r2SCAN meta-GGA gives the bcc Mo Σ11 (332)[1-10] symmetric tilt grain boundary containing Ga (solute on the Mo site 1.9 Å away from the interface plane, boundary area of 0.93 nm² per solute atom) (remark: this method missed its lab check) a solute segregation energy, referenced to a substitutional site in bulk Mo (negative values favour segregation) of -0.37 eV.
ωB97M-V//r²SCAN+rVV10 gives the reaction Y(acac)* + F* + Sn(acac)2(g) → Y(acac)2* + SnF(acac)(g) at the added Y atom (originally bonded to 6 F) on YF$_{3}$(010) with an extra YF$_{3}$ formula unit (1.66 nm^2 surface supercell) (remark: not checked against measurements) an energy change on ligand uptake of -0.26 eV.
dielectric-dependent r²SCAN hybrid on r²SCAN geometries predicts that Re on Si's site at the 90° Shockley partial in Si in Fd-3m (Burgers vector 1/6⟨112⟩, line along ⟨110⟩, glide plane (111), core structure: glide set, with the single-period reconstruction, one defect per 15.4 Å of line) (remark: the same calculation in r2SCAN missed its lab check) has a binding energy to the dislocation in charge state -1 (positive = attractive) of 1.15 eV.
r2SCAN meta-GGA gives V$_{\mathrm{Ga}}$–Si$_{\mathrm{As}}$ in zinc-blende GaAs (spin state with total moment 0 μB for defect charge 0 and 1 μB for defect charge -1) (remark: it has rearranged away from the named sites; the same atoms are lower as another defect; one charge is never the lowest (negative U)) a ΔQ in the one-dimensional configuration coordinate diagram (0/-1) of 11.54 amu^½ Å and a peak atomic displacement for the 0/-1 charge-state pair of 1.59 angstrom.
DD-PBE0 on HSE06 geometries gives V$_{\mathrm{Ge}}$–Si$_{\mathrm{Ge}}$ in tetragonal GeO$_{2}$ (charge -2, spin 1, about C1 symmetry, nucleus: Ge with 6 O at 1.85 to 1.91 Å, 1.91 Å from the atom with the most spin) a ⁷³Ge quadrupolar coupling constant of 14.0 MHz and a Voronoi spin population of the atom of -0.008 electrons.
HSE06 on r²SCAN geometries predicts that vacancy-mediated migration of nickel in VN in P-6m2 (occupying the V lattice site, associated with a missing V atom) (remark: not checked against measurements; a hybrid on so coarse a k-mesh is unreliable in a metal; activation energies built on it missed their lab check) has an in-plane migration barrier, (001) plane of 1.75 eV.
HSE06 hybrid DFT predicts that a Si dangling bond (backed by two Si and one Ge) with B in place of the Si near the interface of HfO2/SiO2 on Si0.75Ge0.25(001) strained to Si (0.5 Å into the Si0.75Ge0.25 from interface 1, the upper (001) face of Si0.75Ge0.25 against SiO2) (remark: one site in one model; not checked against measurements) has a passivation reaction energy (negative if exothermic) exchanging atoms with α-rhombohedral B and Si (Fermi level at mid-gap of Si0.75Ge0.25) of 0.74 eV.
ωB97M-V with measured sublimation enthalpies and rev-vdW-DF2's formation energy of the solid gives the reaction Cu(hfac)(vtms)(g) + [AlI3]2(g) + 2 H2(g) → CuAl(s) + Al(hfac)I2(g) + vtms(g) + 4 HI(g) (hfac: hexafluoroacetylacetonate, vtms: vinyltrimethylsilane, SiC5H12) (remark: this method missed its lab check) a ΔH$_{rxn}$(298 K) of 2.32 eV.
rev-vdW-DF2 predicts that the band of the antisymmetric C-H stretch of CH2 bonded to C and N (the lower in wavenumber of 2 such; one mode per cell) at the reacting site before the step O-H* + (O)2Hf(NEtMe)2* → (O)3Hf(NEtMe)* + HNEtMe (earlier: Hf(NEtMe)4 binds at O-H and loses NEtMe as HNEtMe, then the grafted group loses NEtMe as HNEtMe to another O-H) on amorphous SiO2 with 4.1 OH per nm² (1.5 nm² cell) (remark: one small patch, and a learned potential made the glass) has a mean internuclear distance r of the bonds taking part in the stretch of 1.111 angstrom.
r2SCAN meta-GGA predicts that an O atom (bonded to 1 In and 2 Ga; 2.24 Å from the defect) at an O vacancy holding one H (charge -1; as H on metal; the missing O was bonded to 3 Ga; nearest metals Ga at 1.6 Å, In at 2.2 Å, Ga at 2.3 Å, Ga at 2.9 Å and Ga at 3.4 Å) in amorphous In-Ga oxide (In:Ga = 1:2) (remark: such values missed their lab check; a learned potential made the glass; metals trap two of the electrons, and in HSE06 such forms are almost never as stable as charge +1) has a ¹⁷O quadrupole coupling constant (C_Q) of 6.46 MHz and an asymmetry parameter η of the electric field gradient tensor of 0.60.
ωB97X-D3(BJ) predicts that the gas-phase formation of SiF$_{2}$I$_{2}$ and H$_{2}$ from SiHFI$_{2}$ and HF by protonolysis has a length of the reacting Si–H bond in the first reactant of 1.47 angstrom, a Mayer bond order of the reacting Si-H bond in the first reactant of 0.94, a Hirshfeld atomic charge on silicon in reactant 1 of 0.33 e, a H–F interatomic distance for the bond undergoing reaction in the second reactant of 0.93 angstrom and a Mayer bond order of the reacting H-F bond in the second reactant of 0.97.
RPBE//rev-vdW-DF2 predicts that atomic Cl adsorbed on IrSi(011) (indexed with b < a < c, Si termination) pre-dosed to 2.5 CH$_{2}$CHCH$_{2}$ per nm² (cell cross-section 1.57 nm^2) (remark: the same calculation in rev-vdW-DF2 missed its lab check on clean surfaces) has a binding energy to the surface (negative if bound) of -2.93 eV and an adsorption energy difference from the bare surface (positive if weaker) of 0.37 eV.
binary-encounter-Bethe (BEB) theory on G0W0 levels//ωB97X-D3(BJ) gives gaseous Cl2 (name: chlorine) (remark: not checked against measurements) an energy of the electron-impact ionisation cross-section maximum of 70 eV.
optB88-vdW//rev-vdW-DF2 predicts that the SiCl$_{3}$F/HfSi(210) adsorption system (Si-terminated surface, crystal axes chosen so that b < c < a) (remark: the same calculation in rev-vdW-DF2 missed its lab check on binding energies) has an adsorption Gibbs free energy ΔG$_{ads}$(T, p) at T = 200 °C and p = 10 Pa, harmonic approximation of 0.54 eV, an adsorption Gibbs free energy ΔG$_{ads}$(T, p) at T = 300 °C and p = 10 Pa, harmonic approximation of 0.78 eV and an adsorption Gibbs free energy ΔG$_{ads}$(T, p) at T = 400 °C and p = 10 Pa, harmonic approximation of 1.02 eV.
HSE06 on r²SCAN+rVV10 geometries gives layered hexagonal (held flat) ZnO with S on 4.17% of the anion sites (stress-free, Zn48O46S2 cell) (remark: not checked against measurements) an energy relative to the wurtzite phase of 153.0 meV per formula unit.
r²SCAN on HSE06 geometries predicts that B$_{\mathrm{Ga}}$–As$_{\mathrm{N}}$ in wurtzite GaN (Q = +1, S = 1/2, point group ~Cs) has a total spin population on the As atoms of 0.34 electrons, a total spin population on the B atoms of 0.06 electrons, a total spin population on the Ga atoms of 0.06 electrons and a total spin population on the N atoms of 0.54 electrons.